Formula	Functional	Remark	Thermochemical threshold at 0 K [eV]
gas-phase ion-pair dissociation e⁻ + OsS2 → OsS⁺ + S⁻ + e⁻	B2GP-PLYP-D3(BJ)//ωB97X-D3(BJ)	not checked against measurements; a ground state's spin is unsure	11.52